Computed values

- GePt$_4$Si$_3$ (P2$_1$/m): PET-OMAD-S (machine-learned potential) isotropic shear modulus μ (Hill approximation) 62.48 GPa, isotropic Young's modulus in the Voigt–Reuss–Hill (VRH) scheme 167.9 GPa, VRH Poisson's ratio 0.343
- GaInO$_3$ II, (10$\bar{1}$0) surface, 11.5 Å thick film: PBEsol E$_{vac}$ − E$_{VBM}$ 6.06 eV
- Mn$_3$O$_4$ (I4$_1$/amd), Cd incorporated on the Mn sublattice (CdMn) (site 1 of 2), sublattice concentration 1/12: PBE (remark: not the ground state) total magnetic moment per cell 47 μB, maximum local spin moment 3.770 μB
- Ga$_6$N$_5$P (P3m1), neutral N vacancy (VN) (site 1 of 5), 36-atom supercell, referenced to the pure elements: PET-OMat-S (machine-learned potential) ΔE$_f$ 3.09 eV
- SSe$_2$Zn$_3$ (P3m1), As incorporated on the Se sublattice (AsSe) (site 1 of 2), sublattice concentration 1/8: MACE-MPA-0 (machine-learned potential) substitutional energy 1.52 eV
- AsPt (P6$_3$/mmc), (11$\bar{2}$0) surface, 5.8 Å thick film: PBEsol mean nearest-neighbour distance 2.503 Å, vertical distance between the film's topmost and bottommost nuclei 3.914 Å, separation of the closest pair of atoms 2.467 Å
- B$_6$GaInN$_4$P$_4$ (Cm): PBE (remark: doubtful: it includes the strain energy of another functional's geometry) formation energy -0.15 eV/atom
- CuNaSe (P4/nmm), (100) surface, 4.0 Å thick film: PBE+D4 CBM depth below vacuum 2.71 eV
- MgO$_2$Zn (P3m1), neutral H interstitial (H$_{i}$), in-plane strain: -1.5% biaxial, plane: (0001), cell size: 36 atoms, μ$_i$ = μ$_i$(pure element): PBE+D3(BJ) (remark: doubtful: it includes the strain energy of another functional's geometry) ΔE$_f$ 1.81 eV
- In$_2$NP (P3m1), (11$\bar{2}$0) surface, 7.8 Å thick film: PBE E$_{vac}$ − E$_{VBM}$ 5.26 eV
- Ag$_2$NiPd (Pmmm): PET-OMat-S (machine-learned potential) bulk modulus B 127 GPa
- CoCuSn$_2$ (P$\bar{3}$m1), (11$\bar{2}$0) surface, 8.0 Å thick film: PBE electronic DOS in a window of about ±0.2 eV centered on the Fermi energy 0.775 states/eV per atom